When the initial uptake of (1,3-cyclohexadiene)(p-cymene)ruthenium after the inhibitor (dimethylamino)trimethylsilane (100 Pa; a full layer wherever it stays) on bare Ru(0001) versus methylated amorphous SiO2 (a model of SiOCH), with 2.8 Si-CH3 and 1.4 OH per nm² (precursor at 10 Pa) is calculated with transition-state theory on rev-vdW-DF2//r2SCAN+rVV10 (no better than guessing on published processes) (remark: this method missed its lab check on sticking probabilities; first steps on ideal surfaces, not a film's selectivity; one patch of a glass that a learned potential made; the limits are for a further step that takes 1 s or no time; the slab may have a lower form; this approach missed its lab check on selectivity; uptake on Ru(0001) is rough; uptake on SiOCH is rough), the lower bound on the uptake rate on Ru(0001) relative to that on SiOCH at 250 °C, as log10 is 1.3, the lower bound on the uptake rate on Ru(0001) relative to that on SiOCH at 350 °C, as log10 is 1.2, the upper end of the range of log10(rate on Ru(0001) / rate on SiOCH) for uptake at 250 °C is 3.0 and the upper end of the range of log10(rate on Ru(0001) / rate on SiOCH) for uptake at 350 °C is 4.7.